the gas-phase dissociative ionization e⁻ + Co(EtCp) → Co⁺ + EtCp + 2 e⁻ by r2SCAN-D4//ωB97X-D3(BJ) (remark: not checked against measurements) => thermochemical onset at 0 K 10.72 eV
amorphous indium gallium zinc oxide with an atomic ratio of In:Ga:Zn = 4:2:3, O atom (bonded to 1 In and 2 Ga; 3.12 Å from the defect) at interstitial H (charge -1; as H on metal; nearest metals Zn at 1.7 Å, In at 2.0 Å, Zn at 2.4 Å, Ga at 3.2 Å and In at 3.2 Å) by r²SCAN (remark: such values missed their lab check; a learned potential made the glass; usually not the lowest form at this charge) => ¹⁷O QCC (C_Q) 5.21 MHz, quadrupolar asymmetry parameter η<sub>Q</sub> 0.30
gas-phase dissociation ScCl2(OEt)⁺ → ScCl(OEt)⁺ + Cl by ωB97M-V//ωB97X-D3(BJ) (remark: not checked against measurements) => fragmentation energy at 0 K 1.68 eV
theta-Al<sub>2</sub>O<sub>3</sub>, missing Al atom, charge -2, spin 1/2, on the Al site with 4 O at a mean 1.77 Å, about Cs symmetry, nucleus: Al with 6 O at 1.84 to 1.96 Å, part of the defect, 3.55 Å from the atom with the most spin by HSE06 (remark: the isotropic part lacks core polarization) => smallest-magnitude principal value of the ²⁷Al hyperfine tensor 0.52 MHz, principal ²⁷Al hyperfine coupling of second-largest magnitude -0.79 MHz, ²⁷Al principal hyperfine constant A<sub>ii</sub> (largest in magnitude) -0.81 MHz
free-standing (110) slab of polar orthorhombic (Pca21) HfO<sub>2</sub> with 8 cation layers, polar axis: c, adsorbed H<sub>2</sub>O: 5 per face, cell area: 36 Å² by r2SCAN+rVV10 (remark: not checked against measurements; some molecules are loosely bound and turn easily; sensitive to the arrangement of H) => ECoN in cation layer 7 (numbered from the side with the higher vacuum level) 6.6, ECoN in cation layer 8 (numbered from the side with the higher vacuum level) 6.8
dimerized Si(100)-(2×1) surface saturated with one H atom per dimer atom, reaction Si-H* + MoO2Cl2 → Si-(MoO2Cl2·H)*, 1.18 nm² surface unit cell by r2SCAN+rVV10 => H–Mo bond length of the newly formed bond in the product 1.69 angstrom, O–Si bond length of the newly formed bond in the product 1.67 angstrom
Ti(CH3NCH2)(N(CH3)2)3 adsorbed on Si-terminated C54-TiSi2(111) by rev-vdW-DF2 => net QTAIM charge on the adsorbate -1.19 e, Δφ on adsorption at 1.82 nm² per adsorbate -1.03 eV, ω<sub>max</sub> of the adsorbate (harmonic) 3028 cm⁻¹
the reaction AlH3* → AlH2* + H* on Al/Ni-terminated NiAl(110) by optB88-vdW//rev-vdW-DF2 (remark: this method puts whole depositions too far uphill) => ΔE<sub>r</sub> (each adsorbed species calculated separately) -0.12 eV